Calculated properties

DFT-PBEsol run on tetragonal SnLi3Te (P4/nmm), wavelength: 555, thickness: 200 finished: b* color value (+ yellow, − blue) = 12, chroma C* = 19, solar-weighted absorptance of a planar surface = 50 %, visible light transmittance of a film 200 nm thick = 1 %, width of the photon-energy interval showing hyperbolic behaviour = 0.94 eV, 555 nm reflectivity contrast between light polarizations = 1 points